w-AlN, Li–Hf defect pair (Li_Al–Hf_Al), charge 0, spin 1/2, about C1 symmetry, nucleus: N with 4 Al at 1.88 to 1.90 Å, 2.91 Å from the atom with the most spin
functional: DD-PBE0 on HSE06 geometries
remark: the sign means little, as η is near 1
e²Qq/h (¹⁴N): 0.11 MHz

BN (No. 216), substitutional Co impurity at the B site (Co_B), charge 0, spin 1, about Cs symmetry, nucleus: N with 3 B at 1.51 to 1.55 Å and 1 Co at 1.78 Å, 1.78 Å from the atom with the most spin, mean of 2 alike
functional: r2SCAN on HSE06 geometries
e²Qq/h (¹⁴N): -0.87 MHz
spin density integrated over the atom's Voronoi cell: 0.078 electrons